Calculated properties

Within GGA-PBE, PbZnSe₂ (lead zinc selenide) in #156 is found to have a V/N of 30.9 A^3/atom.